First-principles data

According to PET-OMat-S (machine-learned potential), SnHgCu2STe3 in Cm (at 4.5 GPa) (remark: without LO-TO splitting) has a highest zone-center phonon of 310 cm-1. According to GFN1-xTB (tight binding), elemental ruthenium (+1.5% uniaxial strain along [11-20]) (remark: without LO-TO splitting) has a highest zone-center phonon of 200 cm-1.